Computed values

PBEsol ΔSCF on HSE06 geometries gives a Si atom (bonded to 1 O at 1.64 Å and 3 N at 1.75 to 1.78 Å; 3.6 Å from the defect's centre; 1.6 Å into the amorphous Si3N4 from the interface) at an N vacancy with added Cl (charge +2; 1.9 Å into the amorphous SiO2 from the interface) in a stack of SiO<sub>2</sub> on the Si<sub>3</sub>N<sub>4</sub> substrate (remark: atoms' shifts narrowly missed their lab check; one small model of the interface; atoms move off their sites; the frozen core made Si's shifts 12% too large in test molecules) a core-level Si 2p binding-energy shift (relative to the mean line inside the amorphous Si3N4 without the defect) of 1.86 eV, an initial-state part of the Si 2p shift (relative to the mean line inside the amorphous Si3N4 without the defect) of 1.74 eV and a final-state (screening) part of the Si 2p shift (relative to the mean line inside the amorphous Si3N4 without the defect) of 0.12 eV.

optB86b-vdW predicts that a 3-layer stack of GaSe in AbbA BaaB AbbA stacking (sites lettered from the bottom, anions in capitals) (remark: not checked against measurements; sensitive to the choice of valence shells) has an interlayer binding energy (per interface) of 18.56 meV/Å².

r²SCAN with HSE06 band edges gives As on Zn's site in zinc-blende ZnS (space group F-43m) (remark: a charge may not be stable) a highest stable charge of 3 e.

RPBE gives B diffusion along the Σ19 (116)[1-10] symmetric tilt grain boundary in bcc W (remark: the same calculation in r2SCAN missed its lab check) a segregation energy from its most stable site in bulk W (negative if bound) of -3.75 eV.